Computed values

r2SCAN meta-GGA predicts that S substituting for Si at the coincidence interface of tetragonal MoSi2(110) with Ta-terminated WC-type TaN(0001) (substituting on the most open Si site, one solute atom per 0.71 nm², matched at 4:9 surface cells, rotated by 0.1°, TaN strained by 2.8% and 2.5%) (remark: not checked against measurements; an idealized interface, with no sites tried inside the TaN) has an impurity segregation energy with respect to a substitutional lattice site in bulk MoSi2 (negative if bound) of -0.13 eV.